Computed values

Task: estimate the r2SCAN result for Li2SrSnS4 (space group I-42m) (at 2 GPa) (remark: without LO-TO splitting).
Answer: ω_max(Γ) 387 cm^-1

Task: estimate the PBEsol result for Na6AsPS4Se4 (space group P1) (-1% biaxial strain in the (001) plane).
Answer: a 7.019 Å, lattice constant b 7.049 Å, unit-cell parameter c 7.222 Å, mass per unit volume 3.199 g/cc, mean NN distance 2.443 Å and minimum first-shell coordination distance d_min of S 2.054 Å

Q: What does r²SCAN+rVV10 give for BaO (space group P4/nmm) (on the lattice of PbO) (remark: doubtful)?
A: The hole effective mass (harmonic mean over directions) is 1.462 m0.

Task: estimate the PBE result for ordered Ga0.75Al0.25N (space group P-43m) (-1% uniaxial strain along [111]).
Answer: a 4.502 Å, mass per unit volume 5.319 g/cc, mean NN distance 1.923 Å, minimum first-shell coordination distance d_min of N 1.897 Å, d_max from N to its first coordination shell 1.967 Å and avg. transverse strain ε_T 0.170 %

Task: estimate the PBEsol result for InSbS4 (space group Cmmm) (at 6 GPa).
Answer: cell volume per atom 21.6 Å³ per atom

Task: estimate the HSE06@PBE result for CdPbSeTe (space group R3m).
Answer: theoretical energy band gap 1.34 eV

Q: What does PET-OMat-S (machine-learned potential) give for ReYSi (space group P4/nmm)?
A: The enthalpy of formation is -0.50 eV/atom.

Q: What does PBEsol give for Hf5CN4 (space group R-3m) (-2.4% biaxial strain in the (0001) plane)?
A: The a is 3.124 Å, the unit-cell parameter c is 39.87 Å, the mass per unit volume is 14.20 g/cc, the mean NN distance is 2.231 Å, the minimum first-shell coordination distance d_min of C is 2.234 Å and the d_max from C to its first coordination shell is 2.234 Å.